{"formula": "the reaction CH3O* → HCHO* + H* on Al-terminated RuAl(100)", "xc": "RPBE//rev-vdW-DF2", "remark": "a structure isn't fully relaxed", "activation barrier relative to the adsorbed reactant [eV]": 1.39}
{"formula": "Ti-decorated Σ9 (114)[1-10] symmetric tilt grain boundary in fcc Cu", "case": "substituting for Cu, 0.92 solute atoms per nm²", "xc": "LAK + Landauer transport", "remark": "the same calculation in r2SCAN missed its lab check on pure metals' clean boundaries; a lower structure may exist; may not be converged", "added area-specific resistance vs. the undoped boundary [fΩ m²]": 0.148, "areal resistance [fΩ m²]": 0.270, "1 − T̄ (T̄ = mean electron transmission probability) [%]": 23.4, "areal Landauer conductance [×10¹⁵ S/m²]": 0.8649}